Computed values

At the r²SCAN+U level, Bi₂CoTiO₆ (Pm) shows a mean Bader atomic volume of bismuth of 19.7 Å3, a mean Bader atomic volume of cobalt of 10.2 Å3, a mean Bader atomic volume of titanium of 7.5 Å3 and a mean Bader atomic volume of oxygen of 13.6 Å3.
According to DFT-r2SCAN, ZrTi₂Al (Amm2) has a mean Bader atomic volume of zirconium of 19.6 Å3, a mean Bader atomic volume of titanium of 15.3 Å3 and a mean Bader atomic volume of aluminum of 22.7 Å3.
According to r²SCAN+rVV10, Mn₂VS₆ (C2/m) has a mean Bader atomic volume of manganese of 8.7 Å3, a mean Bader atomic volume of vanadium of 8.7 Å3 and a mean Bader atomic volume of sulfur of 22.9 Å3.
At the DFT-r2SCAN level, Na₂NiS₂ (Cmc2₁) shows a mean Bader atomic volume of sodium of 9.4 Å3, a mean Bader atomic volume of nickel of 15.4 Å3 and a mean Bader atomic volume of sulfur of 29.3 Å3.
At the r²SCAN+rVV10 level, C₁₈H₆Mn₃O₁₂ (P2₁/c) shows a mean Bader atomic volume of manganese of 10.2 Å3, a mean Bader atomic volume of hydrogen of 5.9 Å3, a mean Bader atomic volume of carbon of 8.1 Å3 and a mean Bader atomic volume of oxygen of 14.3 Å3.
According to DFT-r2SCAN, Ni₅Cu₃Zn₃ (P1) has a mean Bader atomic volume of nickel of 11.5 Å3, a mean Bader atomic volume of copper of 11.4 Å3 and a mean Bader atomic volume of zinc of 11.2 Å3.
At the DFT-r2SCAN level, SrCuScSeS2 (Cmcm) shows a mean Bader atomic volume of strontium of 18.7 Å3, a mean Bader atomic volume of copper of 12.9 Å3, a mean Bader atomic volume of scandium of 10.4 Å3, a mean Bader atomic volume of selenium of 28.5 Å3 and a mean Bader atomic volume of sulfur of 28.6 Å3.
According to DFT-r2SCAN, MgInF₆ (Fm3̄m) has a mean Bader atomic volume of magnesium of 4.4 Å3, a mean Bader atomic volume of indium of 11.1 Å3 and a mean Bader atomic volume of fluorine of 16.8 Å3.
At the r²SCAN+rVV10 level, Cs3BaHg2Cl9 (P-3m1) shows a mean Bader atomic volume of cesium of 41.0 Å3, a mean Bader atomic volume of barium of 26.1 Å3, a mean Bader atomic volume of mercury of 19.1 Å3 and a mean Bader atomic volume of chlorine of 33.8 Å3.
According to r²SCAN+rVV10, Sm(HSeO₃)(SeO₃)·2H₂O (P2₁2₁2₁) has a mean Bader atomic volume of samarium of 14.7 Å3, a mean Bader atomic volume of hydrogen of 1.9 Å3, a mean Bader atomic volume of selenium of 16.7 Å3 and a mean Bader atomic volume of oxygen of 16.0 Å3.
At the DFT-r2SCAN level, ordered Ta₁.₅Nb₀.₅Ru (Cmmm) shows a mean Bader atomic volume of tantalum of 14.8 Å3, a mean Bader atomic volume of niobium of 15.5 Å3 and a mean Bader atomic volume of ruthenium of 19.0 Å3.
At the DFT-r2SCAN level, CaCo₂GeN (Cmcm) shows a mean Bader atomic volume of calcium of 11.8 Å3, a mean Bader atomic volume of cobalt of 12.7 Å3, a mean Bader atomic volume of germanium of 17.3 Å3 and a mean Bader atomic volume of nitrogen of 13.0 Å3.
According to r²SCAN+rVV10, PbIn₂PaCl₈ (P2/m) has a mean Bader atomic volume of lead of 25.0 Å3, a mean Bader atomic volume of indium of 30.8 Å3, a mean Bader atomic volume of protactinium of 19.8 Å3 and a mean Bader atomic volume of chlorine of 32.2 Å3.
According to r²SCAN+rVV10, C₁₅H₁₆N₂O₅ (P2₁) has a mean Bader atomic volume of carbon of 9.6 Å3, a mean Bader atomic volume of hydrogen of 5.2 Å3, a mean Bader atomic volume of oxygen of 17.1 Å3 and a mean Bader atomic volume of nitrogen of 10.1 Å3.
According to r²SCAN+rVV10, Cs₃Ca₂Cl₆ (I4/mmm) has a mean Bader atomic volume of cesium of 39.0 Å3, a mean Bader atomic volume of calcium of 21.8 Å3 and a mean Bader atomic volume of chlorine of 35.1 Å3.
At the DFT-r2SCAN level, Zr₅CuGe₃ (P6₃/mcm) shows a mean Bader atomic volume of zirconium of 15.6 Å3, a mean Bader atomic volume of copper of 17.2 Å3 and a mean Bader atomic volume of germanium of 24.2 Å3.